Simulation summary

Crystal; Space group; Theory; Resistivity times mean free path along worst axis [×10⁻¹⁶ Ω m²]; Spin polarisation of current [%]
Ca4ZnGa; P4/mmm; r²SCAN; 18.0; 1